DFT results

* Co₄NiPtGa₆ [I4/mmm, #139]: SevenNet-0 (machine-learned potential) (remark: doubtful: it relaxed to a cell whose proportions differ from the given one's by over 8%) bulk modulus B_0 160 GPa
* VTiS₃Se [P3m1, #156]: r²SCAN+D3(BJ) bulk modulus B_0 41 GPa
* Zr₂NbTiSi₄ [Pm, #6]: PBEsol bulk modulus B_0 162 GPa
* KNaMg₂As₂ [P4mm, #99]: PET-OMat-S (machine-learned potential) bulk modulus B_0 27 GPa
* Cs₂Na₂ZrS₃Se [P1, #1]: PBEsol bulk modulus B_0 12 GPa
* ScNiZn4 [P-6m2]: MACE-MPA-0 (machine-learned potential) bulk modulus B_0 103 GPa
* PdPt₃Al₈ [Pm-3m, #221]: PBEsol bulk modulus B_0 135 GPa
* PdAgC₂ [P6₃/mmc, #194]: HSE06 bulk modulus B_0 161 GPa
* Ag2ZnGeTe4 [I-42m]: PET-OMat-S (machine-learned potential) bulk modulus B_0 39 GPa
* ScIn₆GaN₈ [P3m1, #156]: PBEsol bulk modulus B_0 141 GPa
* ScIr₂Al₃ [P6/mmm, #191]: MACE-MPA-0 (machine-learned potential) bulk modulus B_0 140 GPa
* ZnCuGaAl [Cmme]: PET-OMat-S (machine-learned potential) (remark: doubtful: it relaxed to a cell whose proportions differ from the given one's by over 8%) bulk modulus B_0 73 GPa
* Sr₄Sn₄AsP₃ [Cm, #8]: PBEsol bulk modulus B_0 35 GPa
* CsMgTlF₄ [I4mm, #107]: HSE06 bulk modulus B_0 29 GPa
* Y₂SbO₂ [I4/mmm, #139]: HSE06 bulk modulus B_0 79 GPa
* Al₄SeS₃ [Cm, #8]: rVV10 bulk modulus B_0 34 GPa